Simulation summary

Crystal  Case  Functional  Shortest bond from adsorbate Ge to surface Ru [Å]
GeH4 adsorbed at the bare (110) facet of RuAl  coverage 1.00 per nm², reacted: split into GeH2 (on Ru) and 2 × H (on Ru), 2 Ge-H bonds opened  vdW-DF2  2.57